Calculated properties

According to HSE06 on r2SCAN geometries, an In atom (bonded to 5 O; 2.97 Å from the defect) at an O vacancy holding one H (charge -1; as H on metal; the missing O was bonded to 2 In and 2 Ga; nearest metals Ga at 2.1 Å, In at 2.4 Å, Ga at 2.4 Å, In at 2.8 Å and In at 3.2 Å) in a-InGaZnO$_4$ cooled at a rate of 270 × 10¹² K/s (remark: such values missed their lab check, which had only other elements; a learned potential made the glass; it may ionize in a larger cell; metals trap two of the electrons, and in HSE06 such forms are almost never as stable as charge +1; includes a lasting rearrangement of the glass) has a ¹¹⁵In quadrupolar coupling constant C_Q of 236 MHz.